Relaxed structures from a DFT study of N2 adsorbed on Ru(0001) precovered with 0.6 cymene per nm²

They can include metastable forms and reference structures, such as a clean host or a free molecule. Learned potentials proposed many of the starting structures, and made any amorphous part.

A slab (C10H14N2Ru100), relaxed in rev-vdW-DF2 with the first 50 atoms held:
126
Lattice="13.5531 0 0 -6.7765 11.7373 0 0 0 25" pbc="T T F"
Ru 0 1.565 6
Ru 2.711 1.565 6
Ru 5.421 1.565 6
Ru 8.132 1.565 6
Ru 10.842 1.565 6
Ru -1.355 3.912 6
Ru 1.355 3.912 6
Ru 4.066 3.912 6
Ru 6.777 3.912 6
Ru 9.487 3.912 6
Ru -2.711 6.26 6
Ru 0 6.26 6
Ru 2.711 6.26 6
Ru 5.421 6.26 6
Ru 8.132 6.26 6
Ru -4.066 8.607 6
Ru -1.355 8.607 6
Ru 1.355 8.607 6
Ru 4.066 8.607 6
Ru 6.776 8.607 6
Ru -5.421 10.955 6
Ru -2.711 10.955 6
Ru 0 10.955 6
Ru 2.711 10.955 6
Ru 5.421 10.955 6
Ru 1.355 0.782 8.138
Ru 4.066 0.782 8.138
Ru 6.777 0.782 8.138
Ru 9.487 0.782 8.138
Ru 12.198 0.782 8.138
Ru 0 3.13 8.138
Ru 2.711 3.13 8.138
Ru 5.421 3.13 8.138
Ru 8.132 3.13 8.138
Ru 10.843 3.13 8.138
Ru -1.355 5.477 8.138
Ru 1.355 5.477 8.138
Ru 4.066 5.477 8.138
Ru 6.777 5.477 8.138
Ru 9.487 5.477 8.138
Ru -2.711 7.825 8.138
Ru 0 7.825 8.138
Ru 2.711 7.825 8.138
Ru 5.421 7.825 8.138
Ru 8.132 7.825 8.138
Ru -4.066 10.172 8.138
Ru -1.355 10.172 8.138
Ru 1.355 10.172 8.138
Ru 4.066 10.172 8.138
Ru 6.777 10.172 8.138
Ru 5.418 6.261 10.249
Ru -0.002 1.564 10.279
Ru 2.707 1.566 10.275
Ru 5.421 1.563 10.289
Ru 8.133 1.569 10.273
Ru 10.845 1.567 10.268
Ru -1.359 3.91 10.278
Ru 1.353 3.916 10.268
Ru 4.068 3.913 10.274
Ru 6.775 3.915 10.281
Ru 9.486 3.908 10.257
Ru -2.711 6.26 10.277
Ru 0 6.258 10.272
Ru 2.709 6.257 10.279
Ru 8.13 6.266 10.274
Ru -4.066 8.609 10.286
Ru -1.36 8.604 10.276
Ru 1.349 8.613 10.29
Ru 4.069 8.612 10.284
Ru 6.78 8.602 10.276
Ru -5.42 10.956 10.275
Ru -2.716 10.955 10.273
Ru 0.005 10.961 10.269
Ru 2.71 10.956 10.267
Ru 5.411 10.96 10.262
Ru 1.354 0.781 12.341
Ru 4.065 0.786 12.338
Ru 6.753 0.787 12.333
Ru 12.225 0.783 12.333
Ru 0.004 3.133 12.342
Ru 2.681 3.104 12.332
Ru 8.147 3.124 12.322
Ru 10.86 3.151 12.33
Ru -1.354 5.477 12.342
Ru 1.315 5.454 12.33
Ru 9.529 5.462 12.329
Ru -2.709 7.818 12.342
Ru -0.023 7.826 12.336
Ru -4.073 10.173 12.341
Ru -1.353 10.173 12.338
Ru 1.326 10.172 12.328
Ru 4.083 10.199 12.324
Ru 6.782 10.209 12.33
Ru 5.419 3.083 12.352
Ru 4.035 5.455 12.364
Ru 6.819 5.459 12.401
Ru 2.669 7.846 12.365
Ru 8.177 7.846 12.356
Ru 5.428 7.863 12.365
Ru 9.489 0.782 12.473
H 2.276 8.031 14.191
N 9.493 0.832 14.428
C 5.462 4.804 14.411
C 6.743 6.885 14.416
C 6.751 5.447 14.546
C 4.22 5.546 14.521
C 5.517 7.657 14.528
C 4.243 6.988 14.598
H 5.413 3.736 14.686
H 7.671 7.412 14.696
H 3.366 5.008 14.933
H 5.612 8.662 14.939
H 7.915 3.682 15.02
H 3.861 9.768 15.013
H 8.844 5.204 15.053
C 3.007 7.745 15.057
C 7.864 4.753 15.285
H 1.659 6.042 15.399
N 9.488 0.869 15.552
C 3.302 9.102 15.694
C 2.07 6.909 15.938
H 2.357 9.61 15.935
H 1.216 7.528 16.249
H 7.703 4.823 16.377
H 3.881 8.985 16.624
H 2.595 6.557 16.839

A slab (C10H14N2Ru100), relaxed in rev-vdW-DF2 with the first 50 atoms held:
126
Lattice="13.5531 0 0 -6.7765 11.7373 0 0 0 25" pbc="T T F"
Ru 0 1.565 6
Ru 2.711 1.565 6
Ru 5.421 1.565 6
Ru 8.132 1.565 6
Ru 10.842 1.565 6
Ru -1.355 3.912 6
Ru 1.355 3.912 6
Ru 4.066 3.912 6
Ru 6.777 3.912 6
Ru 9.487 3.912 6
Ru -2.711 6.26 6
Ru 0 6.26 6
Ru 2.711 6.26 6
Ru 5.421 6.26 6
Ru 8.132 6.26 6
Ru -4.066 8.607 6
Ru -1.355 8.607 6
Ru 1.355 8.607 6
Ru 4.066 8.607 6
Ru 6.776 8.607 6
Ru -5.421 10.955 6
Ru -2.711 10.955 6
Ru 0 10.955 6
Ru 2.711 10.955 6
Ru 5.421 10.955 6
Ru 1.355 0.782 8.138
Ru 4.066 0.782 8.138
Ru 6.777 0.782 8.138
Ru 9.487 0.782 8.138
Ru 12.198 0.782 8.138
Ru 0 3.13 8.138
Ru 2.711 3.13 8.138
Ru 5.421 3.13 8.138
Ru 8.132 3.13 8.138
Ru 10.843 3.13 8.138
Ru -1.355 5.477 8.138
Ru 1.355 5.477 8.138
Ru 4.066 5.477 8.138
Ru 6.777 5.477 8.138
Ru 9.487 5.477 8.138
Ru -2.711 7.825 8.138
Ru 0 7.825 8.138
Ru 2.711 7.825 8.138
Ru 5.421 7.825 8.138
Ru 8.132 7.825 8.138
Ru -4.066 10.172 8.138
Ru -1.355 10.172 8.138
Ru 1.355 10.172 8.138
Ru 4.066 10.172 8.138
Ru 6.777 10.172 8.138
Ru 2.707 1.566 10.248
Ru 0.002 1.566 10.284
Ru 5.423 1.567 10.284
Ru 8.13 1.565 10.265
Ru 10.839 1.565 10.275
Ru -1.359 3.914 10.288
Ru 1.353 3.909 10.276
Ru 4.065 3.917 10.281
Ru 6.783 3.918 10.29
Ru 9.488 3.905 10.269
Ru -2.709 6.267 10.273
Ru 0.002 6.264 10.275
Ru 2.713 6.261 10.268
Ru 5.417 6.261 10.273
Ru 8.129 6.267 10.276
Ru -4.065 8.606 10.281
Ru -1.355 8.605 10.274
Ru 1.355 8.61 10.278
Ru 4.065 8.612 10.278
Ru 6.777 8.612 10.279
Ru -5.416 10.957 10.277
Ru -2.718 10.954 10.275
Ru 0.006 10.961 10.257
Ru 2.712 10.953 10.268
Ru 5.414 10.957 10.264
Ru 6.791 0.756 12.317
Ru 12.184 0.774 12.332
Ru -0.039 3.163 12.345
Ru 8.139 3.154 12.325
Ru 10.851 3.159 12.331
Ru -1.353 5.477 12.339
Ru 1.347 5.507 12.332
Ru 4.059 5.527 12.331
Ru 6.789 5.498 12.334
Ru 9.49 5.476 12.337
Ru -2.706 7.831 12.34
Ru 0.004 7.825 12.34
Ru 2.712 7.821 12.342
Ru 5.422 7.824 12.342
Ru 8.127 7.829 12.34
Ru -1.318 10.144 12.327
Ru 4.07 10.141 12.332
Ru 6.745 10.145 12.335
Ru 1.342 10.152 12.33
Ru 1.309 0.764 12.421
Ru 4.103 0.758 12.361
Ru 2.711 3.154 12.362
Ru 5.464 3.161 12.367
Ru -4.059 10.125 12.362
Ru 9.473 0.785 12.468
H 5.599 3.636 14.326
C -4.083 11.734 14.342
N 9.348 0.809 14.417
C 3.947 0.711 14.514
H 12.179 0.947 14.504
C 1.443 2.099 14.469
C 2.686 2.855 14.516
C 1.417 0.66 14.564
C 3.939 2.141 14.578
H -4.052 10.655 14.598
H 0.536 2.647 14.761
H 4.805 0.17 14.924
H 6.977 10.666 14.851
C 5.172 2.855 15.042
H 2.648 3.855 14.96
H 5.986 2.164 15.293
C -6.408 11.639 15.37
C 12.584 0.612 15.49
N 9.258 0.839 15.537
H 4.942 3.491 15.915
H 5.053 11.684 15.929
H 12.649 1.518 16.114
H -4.941 10.736 16.738
C -5.863 11.331 16.777
H 1.131 0.529 17.317
H 6.946 10.767 17.358

A slab (C10H14N2Ru100), relaxed in rev-vdW-DF2 with the first 50 atoms held:
126
Lattice="13.5531 0 0 -6.7765 11.7373 0 0 0 25" pbc="T T F"
Ru 0 1.565 6
Ru 2.711 1.565 6
Ru 5.421 1.565 6
Ru 8.132 1.565 6
Ru 10.842 1.565 6
Ru -1.355 3.912 6
Ru 1.355 3.912 6
Ru 4.066 3.912 6
Ru 6.777 3.912 6
Ru 9.487 3.912 6
Ru -2.711 6.26 6
Ru 0 6.26 6
Ru 2.711 6.26 6
Ru 5.421 6.26 6
Ru 8.132 6.26 6
Ru -4.066 8.607 6
Ru -1.355 8.607 6
Ru 1.355 8.607 6
Ru 4.066 8.607 6
Ru 6.776 8.607 6
Ru -5.421 10.955 6
Ru -2.711 10.955 6
Ru 0 10.955 6
Ru 2.711 10.955 6
Ru 5.421 10.955 6
Ru 1.355 0.782 8.138
Ru 4.066 0.782 8.138
Ru 6.777 0.782 8.138
Ru 9.487 0.782 8.138
Ru 12.198 0.782 8.138
Ru 0 3.13 8.138
Ru 2.711 3.13 8.138
Ru 5.421 3.13 8.138
Ru 8.132 3.13 8.138
Ru 10.843 3.13 8.138
Ru -1.355 5.477 8.138
Ru 1.355 5.477 8.138
Ru 4.066 5.477 8.138
Ru 6.777 5.477 8.138
Ru 9.487 5.477 8.138
Ru -2.711 7.825 8.138
Ru 0 7.825 8.138
Ru 2.711 7.825 8.138
Ru 5.421 7.825 8.138
Ru 8.132 7.825 8.138
Ru -4.066 10.172 8.138
Ru -1.355 10.172 8.138
Ru 1.355 10.172 8.138
Ru 4.066 10.172 8.138
Ru 6.777 10.172 8.138
Ru 6.774 3.916 10.248
Ru 0.001 1.562 10.271
Ru 2.704 1.569 10.268
Ru 5.426 1.566 10.281
Ru 8.128 1.561 10.268
Ru 10.84 1.566 10.269
Ru -1.356 3.909 10.278
Ru 1.354 3.912 10.272
Ru 4.063 3.91 10.279
Ru 9.484 3.917 10.275
Ru -2.714 6.259 10.284
Ru -0.004 6.261 10.282
Ru 2.706 6.264 10.29
Ru 5.424 6.262 10.278
Ru 8.132 6.257 10.277
Ru -4.071 8.607 10.275
Ru -1.353 8.613 10.267
Ru 1.356 8.607 10.27
Ru 4.059 8.613 10.266
Ru 6.775 8.608 10.268
Ru -5.423 10.957 10.274
Ru -2.713 10.952 10.28
Ru -0.002 10.955 10.283
Ru 2.713 10.959 10.274
Ru 5.423 10.955 10.277
Ru 1.355 0.782 12.342
Ru 4.035 0.76 12.329
Ru 6.754 0.758 12.344
Ru 9.536 0.777 12.323
Ru 12.205 0.782 12.339
Ru 0.002 3.131 12.342
Ru 2.67 3.106 12.331
Ru 10.882 3.115 12.329
Ru -1.355 5.473 12.34
Ru 1.332 5.474 12.336
Ru -2.716 7.825 12.339
Ru -0.012 7.801 12.331
Ru 2.711 7.824 12.328
Ru 5.418 7.871 12.329
Ru 8.139 7.861 12.333
Ru -4.064 10.17 12.339
Ru -1.387 10.182 12.334
Ru 4.097 10.172 12.335
Ru 6.776 10.169 12.341
Ru 5.392 3.111 12.363
Ru 8.172 3.104 12.41
Ru 4.025 5.501 12.362
Ru 6.781 5.514 12.367
Ru 9.531 5.498 12.355
Ru 1.36 10.171 12.466
H 3.66 5.705 14.2
C 6.855 2.446 14.415
C 8.093 4.551 14.418
N 1.369 10.179 14.421
C 5.597 3.166 14.524
C 6.853 5.301 14.526
C 8.129 3.114 14.555
C 5.592 4.606 14.604
H 6.824 1.379 14.696
H 9.012 5.096 14.694
H 4.755 2.61 14.936
H 6.93 6.306 14.94
H 9.339 1.377 15.027
H 10.227 2.922 15.059
C 4.344 5.339 15.071
H 5.176 7.372 15.173
C 9.259 2.446 15.293
H 2.991 3.618 15.263
N 1.372 10.203 15.545
C 4.631 6.652 15.805
C 3.37 4.46 15.862
H 3.682 7.129 16.087
H 2.498 5.059 16.159
H 9.097 2.514 16.384
H 5.215 6.468 16.721
H 3.851 4.066 16.771
